[LDA] β-diniobium nitride, (11-20)-oriented surface, 10.5 Å thin film: work function Φ = 3.75 eV
[LDA] trigonal Ag2F (silver subfluoride) [P-3m1], (11-20)-oriented surface, 7.2 Å thin film: work function Φ = 4.71 eV
[LDA] WC-type NbN [P-6m2], (11-20) surface, 8.8 Å film: work function Φ = 4.33 eV [measured: NbN (phase not stated): work function = 3.92 eV]
[PBE+D3(BJ)] monoclinic ordered W0.5Mo0.5STe [Pm], nanosheet, 1L: work function Φ = 4.76 eV
[PBEsol] ThCr2Si2-type SrCo2P2, (101)-oriented surface, 7.1 Å thin film: work function Φ = 4.22 eV
[PBEsol] orthorhombic ordered Ta0.25Nb0.75Ru [Cmmm], (010)-oriented surface, 11.9 Å thin film: work function Φ = 4.47 eV
[PBEsol] NbW2Mo3 [C2/m], (100) surface, 14.2 Å film: work function Φ = 4.18 eV
[PBE] LiAg [I41/amd], (001) surface, 7.5 Å film: work function Φ = 3.35 eV
[LAK] Si2CGe [I-42d], (110) surface, 7.0 Å film: work function Φ = 4.69 eV
[PBEsol] D023 ZrAl3 [I4/mmm], (100) surface, 8.0 Å film: work function Φ = 4.32 eV [measured: ZrAl3 (phase not stated): work function = 3.31 eV (1400 K, approximate)]
[LDA] rhombohedral C (carbon) [R-3m], nanosheet, 2L (remark: doubtful): work function Φ = 4.50 eV [measured: C (graphene): work function = 4.79 eV (quasi-free-standing monolayer on SiC, hydrogen-intercalated)]
[r²SCAN] hexagonal CoAgCu2 [P-6m2], (11-20)-oriented surface, 5.2 Å thin film: work function Φ = 4.29 eV
[PBEsol] MoSSe, Cl substituting for Se in a sheet, 25% Cl (remark: doubtful): work function Φ = 3.99 eV
[PBE] Ti4CN [Cmmm], (100) surface, 14.1 Å film: work function Φ = 3.61 eV
[AM05] orthorhombic AgInBi [Imm2], (010)-oriented surface, 10.6 Å thin film: work function Φ = 3.95 eV
[PBE] Cu2Sb-type manganese aluminum germanide [P4/nmm], (100)-oriented surface, 7.7 Å thin film: work function Φ = 4.56 eV
[PBEsol] lonsdaleite-type tin, (0001)-oriented surface, 11.4 Å slab, dangling bonds saturated with H: work function Φ = 4.45 eV
[vdW-DF-C09] CaMgSi [P-6m2], (11-20) surface, 4.6 Å film: work function Φ = 2.54 eV
[AM05] tetragonal Zr2Si (dizirconium silicide) [I4/mcm], (101)-oriented surface, 4.1 Å thin film: work function Φ = 2.98 eV
[PBE] orthorhombic ordered Sn0.5Si0.5 [Pmma], (100)-oriented surface, 8.6 Å slab, dangling bonds saturated with H: work function Φ = 4.09 eV
[r²SCAN] Pd2GeSi [Pmc21], (010) surface, 6.3 Å film: work function Φ = 4.31 eV
[r²SCAN] orthorhombic MoFe2B4 [Immm], (001)-oriented surface, 12.5 Å thin film (remark: doubtful): work function Φ = 4.37 eV
[WC] fct iron platinum, (110)-oriented surface, 11.4 Å thin film: work function Φ = 4.85 eV
[PBEsol] MnFePdSi, (110)-cut slab, film thickness ~8 Å: work function Φ = 4.76 eV